DFT results

Formula	Symmetry	Functional	Result
LaCoRh2Ga4	R-3m	r²SCAN	nearest neighbours (Co–Ga) 2.47 Å; nearest neighbours (Rh–Ga) 2.54 Å; nearest neighbours (La–Ga) 3.13 Å
C3Cr4Ga3Sc2	C2/c	r²SCAN	nearest neighbours (Cr–C) 1.97 Å; nearest neighbours (Sc–C) 2.27 Å; nearest neighbours (Ga–Ga) 2.62 Å
Ba6AgAu2P	R3	r²SCAN	nearest neighbours (Ba–P) 3.16 Å; nearest neighbours (Ba–Au) 3.31 Å; nearest neighbours (Ba–Ag) 3.43 Å
Ga2HfZn2Zr	P-3m1	r²SCAN	nearest neighbours (Zn–Ga) 2.46 Å; nearest neighbours (Hf–Zn) 2.91 Å; nearest neighbours (Zr–Ga) 2.95 Å
Al4EuIrSi2	P4/mmm	r²SCAN	nearest neighbours (Si–Si) 2.34 Å; nearest neighbours (Ir–Al) 2.51 Å; nearest neighbours (Eu–Si) 3.19 Å
BaCaGeO4	P21/m	r²SCAN	nearest neighbours (Ge–O) 1.74 Å; nearest neighbours (Ca–O) 2.34 Å; nearest neighbours (Ba–O) 2.54 Å
O6PuRb6	R-3	r²SCAN+U	nearest neighbours (Pu–O) 2.11 Å; nearest neighbours (Rb–O) 2.73 Å
hexagonal BaO3Tc	-	r²SCAN	nearest neighbours (Tc–O) 2.00 Å; nearest neighbours (Ba–O) 2.85 Å